First-principles data

When SnCu4Ni (space group F-43m, No. 216) is calculated with HSEsol, the density of states N(E) averaged over approximately EF ± 0.2 eV is 0.458 states/eV per atom.

We ran r2SCAN+D3(BJ) on tellurium(VI) oxide (space group R-3c, No. 167) (under uniaxial strain of +3% in the [0001] direction) and found that its strain-induced change in total energy is 7.184 meV/atom and its uniaxial stress σ (positive in tension) is 6.930 GPa.

When Al2NiPtIr2 (space group P4mm, No. 99) is calculated with WC, the density of states N(E) averaged over approximately EF ± 0.2 eV is 0.755 states/eV per atom.

When barium metastannate (space group R-3, No. 148) is calculated with r2SCAN meta-GGA, the softest optical mode frequency at q = 0 (negative if unstable) is 102.3 1/cm, the average ε∞ is 3.752, the long-wavelength refractive index n∞ averaged over polarisation directions is 1.937 and the optical birefringence (extraordinary minus ordinary) is -0.065. As measured, BaSnO3 (Pm-3m) has a refractive index of 2.07 (single crystal, at 800 nm, melt-grown, ellipsometry). As measured, BaSnO3 (cubic perovskite, Pm-3m) has an electronic permittivity of 3.3 (single crystal).